DFT results

DFT-r2SCAN gives Ga3B4P7 (I-4m2) (-3% biaxial strain in the (100) plane, other dimensions held) a softest optical mode frequency at q = 0 (negative if unstable) of 84.80 cm⁻¹.
DFT-r2SCAN gives Ti3Ge4Si2 (C222) a D_calc of 5.960 g/cm3, an average nearest-neighbor distance of 2.611 angstrom, a unit-cell edge length a of 4.845 angstrom, a cell length b of 8.394 angstrom, a cell parameter along the c axis of 6.719 angstrom and an average Ti-site bond length (10 nearest neighbors) of 2.737 angstrom.
DFT-PBEsol gives RuTe2 (Pa-3) an incompressibility of 132 GPa.
r2SCAN+rVV10 gives PbGe3Si (Imm2) a mean atomic volume of 25.1 Å³/atom.
DFT-PBEsol gives Sr2SeH2 (I4/mmm) a computed band gap of 2.12 eV.
SCAN predicts that RbPN2 (Fd-3m) has a computed band gap of 3.57 eV.
DFT-PBEsol gives Pb2Fe2OS2F2 (I4/mmm) (-3% biaxial strain in the (001) plane, other dimensions held) a magnetic moment per atom of 0.66 μB per atom.
vdW-DF3-opt2 predicts that Ti4NiAu (P4/mmm) has a mean atomic volume of 15.6 Å³/atom.
DFT (LDA) predicts that MgSn3O4 (Amm2) has a mean atomic volume of 16.7 Å³/atom.
r2SCAN+D3(BJ) predicts that ordered CsLiTe0.75Se0.25 (I4mm) has a directional harmonic mean hole mass ⟨1/mh*⟩⁻¹ of 0.859 mₑ.
DFT (LDA) gives gamma-GaSe (R3m) (+1% uniaxial strain along [1-100]) a softest optical mode frequency at q = 0 (negative if unstable) of 55.49 cm⁻¹.
DFT-HSE06 predicts that Mg2AuGaSe4 (I-42m) (at 8 GPa) has a relative volume change of -10.69 %.
r2SCAN+D3(BJ)-ATM predicts that In2Si2S3O3 (P1) has a directional harmonic mean hole mass ⟨1/mh*⟩⁻¹ of 1.009 mₑ.
r2SCAN+D3(BJ)-ATM gives PdSe2I6 (P-1) (at 4 GPa) a mean atomic volume of 30.9 Å³/atom.
optB88-vdW+U predicts that LiCdAlS3 (Cm) has a computed direct gap Eg,dir of 2.281 eV.
MACE-MPA-0 (machine-learned potential) gives ordered Ta1.5Nb0.5Ni (Fmm2) a mean atomic volume of 15.8 Å³/atom.
MACE-MPA-0 (machine-learned potential) predicts that TaRhNi2 (I4/mmm) has a G_Hill of 109.6 GPa, an aggregate Young's modulus Y (VRH) of 286.4 GPa, a C11 of 370.9 GPa, a C12 of 232.6 GPa, a C13 of 179.3 GPa and a C33 of 319.9 GPa.
N12-SX predicts that ordered Ga0.5Al0.5P0.5As0.5 (R3m) has a computed direct gap Eg,dir of 2.284 eV.
Measurements on LaAlO3 (R-3c) find a static permittivity of 24 (pseudocubic). DFT-PBEsol predicts that rhombohedral LaAlO3 (R-3c) has a static relative permittivity of 27.1.
PET-OMAD-S (machine-learned potential) predicts that LiAlS2 (I-42d) has an incompressibility of 46 GPa.
PET-OMAD-S (machine-learned potential) predicts that ordered WSi0.5Ge0.5 (Pmmm) has a ΔHf of 0.29 eV/atom.
DFT-r2SCAN predicts that KLiZnS2 (I-4m2) has a computed direct gap Eg,dir of 3.165 eV.
DFT-PBEsol gives Co6SiGe2 (P-62m) a vt (polycrystal) of 3.045 km/s and an elastic Debye temperature θD of 456.6 K.
DFT-PBEsol gives Y2AgGa (P4/mmm) a softest optical mode frequency at q = 0 (negative if unstable) of 94.49 cm⁻¹, a phonon-limited in-plane resistivity ρab at 300 K of 34.78 micro-ohm cm, a ρc (phonon-limited, 300 K) of 35.21 micro-ohm cm, an electron-phonon coupling constant λ of 0.358 and an electronic mean free path ℓ at 300 K of 5.042 nm.
DFT-PBEsol predicts that ScPd2CuGa2 (P-3m1) has a C33 of 136.5 GPa, a C44 of 16.86 GPa, a ν (Hill average) of 0.423, a vL (polycrystal) of 4.297 km/s, a vt (polycrystal) of 1.565 km/s and an elastic Debye temperature θD of 213.7 K.
DFT (LDA) predicts that Te2SbAsI2 (Pm) has a highest zone-center phonon frequency of the computed cell of 200.7 cm⁻¹.
optB88-vdW predicts that Na2CaHfTe4 (P2/m) (-2.4% biaxial strain in the (001) plane) has a total energy per atom referenced to zero strain of 7.384 meV atom⁻¹ and an average in-plane stress (tensile positive) of -1.883 GPa.
DFT-PBEsol gives La3NOS2 (C2/m) an elastic Debye temperature θD of 302.0 K.
DFT-HSE06 predicts that ordered AlAs0.2Sb0.8 (R3m) has a computed direct gap Eg,dir of 1.099 eV.
PET-OMat-S (machine-learned potential) predicts that WRu2Co (P4/mmm) has an incompressibility of 277 GPa.
DFT-PBEsol gives Cu3AuN (Pm-3m) a mean atomic volume of 11.7 Å³/atom.
GFN1-xTB (tight binding) gives B2NP (P-4m2) (+2% uniaxial strain along [001]) a computed band gap of 2.56 eV.